Formula; Case; Theory; Remark; Quadrupole coupling C_Q of ¹¹⁵In [MHz]
amorphous InGaZnO4 quenched at 270 K/ps; "In atom (bonded to 6 O; 3.48 Å from the defect) at interstitial H (charge +1; as a hydroxyl; nearest metals Zn at 2.6 Å, Ga at 2.7 Å, In at 2.7 Å, Zn at 2.7 Å and Zn at 2.8 Å)"; HSE06 on r²SCAN geometries; "such values missed their lab check, which had only other elements; a learned potential made the glass"; 167